Computed values

Formula; Space group; System; Theory; Theoretical band gap [eV]; expt.
Fe₄Ra₂AsP₃; Amm2; -; HISS; 0.00; -
MgTe; R3m; +1% biaxial strain in the (0001) plane; MS2; 3.01; unstrained MgTe (phase not stated): band gap = 3.49 eV